YAlSn2 [P4/mmm]
functional: TM
density of electronic states g(E) within roughly 0.4 eV on either side of the Fermi level: 0.471 states/eV per atom

Fe5Si [P-3m1], (11-20)-oriented surface, film thickness 3.9 Å
functional: PBEsol
mean nearest-neighbor separation: 2.357 angstrom
height difference between the highest and lowest nuclei in the film: 1.959 angstrom
minimum distance between any two atoms: 2.345 angstrom